Within HSE, interstitial H at the interfaces of SiO<sub>2</sub> on both polar surfaces of GaN (1.6 Å into the amorphous SiO2 from interface 1, the Ga face, (0001), of GaN against SiO2, bonded to 1 O at charge +1, bonded to 1 Ga at charge -1) (remark: one site in one model; a metastable level; the H stays a proton, with its electrons on the stack's own atoms; this method missed its lab check) is found to have an E(+1/0) − E<sub>V</sub>, with E<sub>V</sub> of GaN of 3.04 eV, a conduction band minimum of GaN minus the (+1/0) charge transition level of 0.17 eV, an ε(+1/0) − E<sub>VBM</sub>, a-SiO<sub>2</sub> of 4.09 eV, an E<sub>c</sub> − E(+1/0), amorphous SiO<sub>2</sub> of 3.38 eV, an E(0/-1) − E<sub>V</sub>, with E<sub>V</sub> of GaN of 1.91 eV and a conduction band minimum of GaN minus the (0/-1) charge transition level of 1.30 eV.